Calculations on As_O in ZnInGaO4 (IGZO) (R3m, #160) (ordered model, O site coordinated by 1 Ga and 3 Zn, q = 0, 1 unpaired electron, defect density 1e20 cm⁻³, T = 300 K, relaxation-time approximation) with r²SCAN + T-matrix and Boltzmann transport (remark: this method missed its lab check; leaves out scattering by the defect's spin or reorientation; the real, disordered material conducts heat much less well) yield a phonon frequency (below which 50% of the heat is carried) of 1.3 THz and a phonon mean free path (below which 50% of the heat is carried) of 130 nm.

With PBEsol (partly with r²SCAN force constants) + T-matrix and Boltzmann transport, we obtain for Fe_Al in AlSb (aluminium antimonide) (F-43m, #216) (defect conc. 1E20/cm³, zero charge, 5 unpaired e⁻, temp. 300 K, relaxation-time approx.) (remark: the same calculation in r2SCAN missed its lab check; leaves out scattering by the defect's spin or reorientation) a phonon frequency (below which 50% of the heat is carried) of 1.1 THz and a phonon mean free path (below which 50% of the heat is carried) of 480 nm.

Calculations on Sr on Zn's site in wurtzite ZnO (P63mc) (neutral, 1e20 defects/cm³, 300 K, relaxation-time approximation) with PBEsol (partly with r²SCAN force constants) + T-matrix and Boltzmann transport (remark: the same calculation in r2SCAN missed its lab check) yield a phonon frequency (below which 50% of the heat is carried) of 2.4 THz and a phonon mean free path (below which 50% of the heat is carried) of 55 nm.

With PBEsol (partly with r²SCAN force constants) + T-matrix and Boltzmann transport, we obtain for K_Si in beta-trisilicon tetranitride (RTA at 300 K, 1×10²⁰ cm⁻³ defects in the -3 charge state, K displaced on relaxation into an interstitial–vacancy-like pair, without phonon–carrier scattering) (remark: the same calculation in r2SCAN missed its lab check on dopants that give free carriers; the defect's scattering is probably a little low; this method makes the pure crystal's conductivity far too high; rough, as a distortion around the defect is nearly unstable) a phonon frequency (below which 50% of the heat is carried) of 3.1 THz and a phonon mean free path (below which 50% of the heat is carried) of 190 nm.

Calculations on Ti_Ga in zincblende gallium monoarsenide (neutral charge state, 1 unpaired electron, defect concentration 1 × 10²⁰ cm⁻³, T = 300 K, RTA) with r²SCAN + T-matrix and Boltzmann transport (remark: this method missed its lab check; leaves out scattering by the defect's spin or reorientation) yield a phonon frequency (below which 50% of the heat is carried) of 1.7 THz and a phonon mean free path (below which 50% of the heat is carried) of 110 nm.

With HSE06 (partly with r²SCAN force constants) + T-matrix and Boltzmann transport, we obtain for Sb_Zn in zincblende zinc monoselenide (BTE-RTA, T = 300 K, q = +1, n_def = 1e20 cm⁻³, carrier-phonon scattering not included) (remark: the same calculation in r2SCAN missed its lab check on dopants that give free carriers; the defect's scattering is probably a little low; from a small supercell, whose images affect the defect strongly) a phonon frequency (below which 50% of the heat is carried) of 1.9 THz and a phonon mean free path (below which 50% of the heat is carried) of 53 nm.

Calculations on Na_Ga in cubic gallium(III) antimonide (RTA at 300 K, 1×10²⁰ cm⁻³ defects in the -2 charge state, Na displaced on relaxation into an interstitial–vacancy-like pair, without phonon–carrier scattering) with PBEsol (partly with r²SCAN force constants) + T-matrix and Boltzmann transport (remark: the same calculation in r2SCAN missed its lab check on dopants that give free carriers; the defect's scattering is probably a little low; from a small supercell, whose images affect the defect strongly; the host's gap nearly or wholly closes in this functional) yield a phonon frequency (below which 50% of the heat is carried) of 0.70 THz and a phonon mean free path (below which 50% of the heat is carried) of 400 nm.

Calculations on Mg_Ga in alpha-gallium sesquioxide (BTE-RTA, T = 300 K, q = +1, n_def = 1e20 cm⁻³, carrier-phonon scattering not included) with r²SCAN + T-matrix and Boltzmann transport (remark: this method missed its lab check on dopants that give free carriers; the defect's scattering is probably a little low) yield a phonon frequency (below which 50% of the heat is carried) of 2.5 THz and a phonon mean free path (below which 50% of the heat is carried) of 65 nm.

With HSE06 (partly with r²SCAN force constants) + T-matrix and Boltzmann transport, we obtain for Te_Si in diamond cubic elemental silicon (1e20 neutral defects per cm³ at 300 K, in the relaxation time approximation) (remark: the same calculation in r2SCAN missed its lab check; rough, as its electronic state depends on the k-points; the force constants are rough) a phonon frequency (below which 50% of the heat is carried) of 1.3 THz and a phonon mean free path (below which 50% of the heat is carried) of 970 nm.

With PBEsol (partly with r²SCAN force constants) + T-matrix and Boltzmann transport, we obtain for Fe_Sn in rutile tin(IV) oxide (defect charge -1, spin moment 5 μ_B, concentration 1·10²⁰ cm⁻³, RTA solution at T = 300 K, neglecting scattering by free electrons and holes) (remark: the same calculation in r2SCAN missed its lab check on dopants that give free carriers; the defect's scattering is probably a little low; leaves out scattering by the defect's spin or reorientation) a phonon frequency (below which 50% of the heat is carried) of 2.9 THz and a phonon mean free path (below which 50% of the heat is carried) of 62 nm.

Calculations on Zn_i in 4H-carborundum (neutral defects in 4H at 1×10^20 /cm³, 300 K, Boltzmann transport in the RTA) with PBEsol (partly with r²SCAN force constants) + T-matrix and Boltzmann transport (remark: the same calculation in r2SCAN missed its lab check; from a small supercell, whose images affect the defect strongly) yield a phonon frequency (below which 50% of the heat is carried) of 2.6 THz and a phonon mean free path (below which 50% of the heat is carried) of 620 nm.

Calculations on S_Ge in diamond-cubic germanium (BTE-RTA, T = 300 K, q = +2, n_def = 1e20 cm⁻³, carrier-phonon scattering not included) with r²SCAN + T-matrix and Boltzmann transport (remark: this method missed its lab check on dopants that give free carriers) yield a phonon frequency (below which 50% of the heat is carried) of 1.3 THz and a phonon mean free path (below which 50% of the heat is carried) of 550 nm.